Calculated properties

cubic Fe7InN2 (Fm-3m, cubic), -0.75% biaxial strain in the (001) plane; PBEsol; density 8.441 g/cm³; mean distance to the nearest neighbour 2.024 Å; shortest distance from In to its first shell of neighbours 2.639 Å; longest distance from In to its first shell of neighbours 2.652 Å; strain normal to the (001) plane 0.211 %
tetragonal Ta5Mn4Co (P4/mmm, tetragonal); r²SCAN; density 13.85 g/cm³; mean distance to the nearest neighbour 2.635 Å; lattice constant a 3.050 Å; lattice constant c 15.25 Å; mean distance from the Co site to its 8 nearest neighbours 2.659 Å
tetragonal LaZn2Si2N (P4/mmm, tetragonal); PBEsol; density 5.851 g/cm³; mean distance to the nearest neighbour 2.284 Å; lattice constant a 4.357 Å; lattice constant c 5.081 Å; mean distance from the Zn site to its 2 nearest neighbours 2.178 Å
MoRhNiAg (P4mm); PBEsol; density 10.95 g/cm³; mean distance to the nearest neighbour 2.592 Å; lattice constant a 2.646 Å; lattice constant c 7.916 Å; mean distance from the Mo site to its 12 nearest neighbours 2.720 Å
Hg3Pb4S3Se4 (R3m); PBEsol; density 8.841 g/cm³; mean distance to the nearest neighbour 2.883 Å; lattice constant a 4.140 Å; lattice constant c 69.96 Å; mean distance from the Hg site to its 6 nearest neighbours 2.816 Å
trigonal RbCrTe2O8 (P-3, trigonal); r²SCAN; density 4.280 g/cm³; mean distance to the nearest neighbour 1.941 Å; lattice constant a 5.156 Å; lattice constant c 8.772 Å; mean distance from the Te site to its 4 nearest neighbours 1.828 Å
Au9Li (Pmmm); PBEsol; density 17.71 g/cm³; mean distance to the nearest neighbour 2.829 Å; lattice constant a 2.882 Å; lattice constant b 3.968 Å; lattice constant c 14.59 Å; mean distance from the Au site to its 12 nearest neighbours 2.874 Å
hexagonal Hf2CBi (P63/mmc, hexagonal); r²SCAN; density 13.23 g/cm³; mean distance to the nearest neighbour 2.501 Å; lattice constant a 3.443 Å; lattice constant c 14.14 Å; mean distance from the Bi site to its 6 nearest neighbours 3.093 Å
HgSbAs (C2/m); rev-vdW-DF2; density 8.079 g/cm³; mean distance to the nearest neighbour 2.718 Å; lattice constant a 11.17 Å; lattice constant b 3.406 Å; lattice constant c 8.674 Å; β of the conventional cell 98.14 °
trigonal ordered ZrSe0.5S0.5 (P-3m1, trigonal); r²SCAN; density 6.473 g/cm³; mean distance to the nearest neighbour 2.692 Å; lattice constant a 3.461 Å; lattice constant c 29.02 Å; mean distance from the Zr site to its 6 nearest neighbours 2.699 Å
trigonal CoPt4Cu3 (P3m1, trigonal); PBEsol; density 16.00 g/cm³; mean distance to the nearest neighbour 2.585 Å; lattice constant a 2.683 Å; lattice constant c 17.15 Å; mean distance from the Pt site to its 12 nearest neighbours 2.689 Å
triclinic Hf2ZrSnS8 (P1, triclinic), Cm order; r²SCAN+D3(BJ); density 5.031 g/cm³; mean distance to the nearest neighbour 2.535 Å
Ga3Al2N4Sb (Cm); PBEsol; density 5.522 g/cm³; mean distance to the nearest neighbour 2.010 Å; lattice constant a 11.12 Å; lattice constant b 3.227 Å; lattice constant c 8.463 Å; β of the conventional cell 119.2 °
trigonal Ti3MoCo2 (P-3m1, trigonal); PBEsol; density 7.359 g/cm³; mean distance to the nearest neighbour 2.537 Å; lattice constant a 4.240 Å; lattice constant c 10.36 Å; mean distance from the Co site to its first shell of neighbours 2.726 Å
trigonal Ti3Ru4Pt2Al3 (P-3m1, trigonal); PBEsol; density 10.09 g/cm³; mean distance to the nearest neighbour 2.562 Å; lattice constant a 4.294 Å; lattice constant c 10.49 Å; mean distance from the Pt site to its 8 nearest neighbours 2.668 Å
tetragonal CoPt12Rh3 (P4/mmm, tetragonal); PBEsol; density 19.41 g/cm³; mean distance to the nearest neighbour 2.719 Å; lattice constant a 3.870 Å; lattice constant c 15.47 Å; mean distance from the Rh site to its 12 nearest neighbours 2.745 Å
rhombohedral WCu4 (R-3m, rhombohedral); r²SCAN; density 11.45 g/cm³; mean distance to the nearest neighbour 2.546 Å; lattice constant a 2.639 Å; lattice constant c 31.61 Å; mean distance from the Cu site to its 12 nearest neighbours 2.605 Å
monoclinic Ni2F5 (C2/c, monoclinic); PBEsol; density 4.799 g/cm³; mean distance to the nearest neighbour 1.897 Å; lattice constant a 12.18 Å; lattice constant b 4.684 Å; lattice constant c 5.295 Å; β of the conventional cell 103.2 °
tetragonal K2SrSb2O7 (I4/mmm, tetragonal); PBEsol; density 5.050 g/cm³; mean distance to the nearest neighbour 2.138 Å; lattice constant a 3.994 Å; lattice constant c 21.49 Å; mean distance from the Sb site to its 6 nearest neighbours 2.001 Å
CsHBr2 (I4/mcm); HSE06; density 3.382 g/cm³; mean distance to the nearest neighbour 2.221 Å; lattice constant a 7.821 Å; lattice constant c 9.431 Å; mean distance from the Cs site to its 8 nearest neighbours 3.787 Å
orthorhombic ordered Zn0.25Hg0.75Te (Amm2, orthorhombic); r²SCAN; density 7.248 g/cm³; mean distance to the nearest neighbour 2.753 Å; lattice constant a 4.563 Å; lattice constant b 9.136 Å; lattice constant c 12.94 Å; mean distance from the Zn site to its 4 nearest neighbours 2.698 Å
delafossite CuMnO2 (R-3m, rhombohedral); r²SCAN; density 5.454 g/cm³; mean distance to the nearest neighbour 1.878 Å; lattice constant a 3.060 Å; lattice constant c 16.95 Å; mean distance from the Mn site to its 6 nearest neighbours 2.029 Å; vs measured: CuMnO2 (crednerite, C2/m): density = 5.3 g/cm³
monoclinic BaAu2Bi2 (P21/m, monoclinic); r²SCAN; density 10.90 g/cm³; mean distance to the nearest neighbour 2.972 Å; lattice constant a 5.124 Å; lattice constant b 4.892 Å; lattice constant c 11.54 Å; β of the conventional cell 91.64 °
trigonal InB2NAs2 (P3m1, trigonal); r²SCAN; density 5.842 g/cm³; mean distance to the nearest neighbour 1.977 Å; lattice constant a 2.963 Å; lattice constant c 22.45 Å; mean distance from the B site to its first shell of neighbours 1.864 Å